Computed values

Task: estimate the PBEsol ΔSCF on HSE06 geometries result for a Zr atom (bonded to 6 O at 2.01 to 2.16 Å; 1.6 Å into the orthorhombic Hf0.5Zr0.5O2 from the interface) in a stack of orthorhombic Hf0.5Zr0.5O2(100) on amorphous Al2O3 (remark: atoms' shifts narrowly missed their lab check; one small model of the interface; the alloy is an ordered stand-in).
Answer: Zr 3d binding energy minus its mean value inside the orthorhombic Hf0.5Zr0.5O2 -0.19 eV, initial-state part of the Zr 3d shift (relative to the mean line inside the orthorhombic Hf0.5Zr0.5O2) -0.37 eV and final-state (screening) part of the Zr 3d shift (relative to the mean line inside the orthorhombic Hf0.5Zr0.5O2) 0.18 eV